lithium cobalt arsenate in No. 63 | r²SCAN+U | magnetization M: 0.00 μB/atom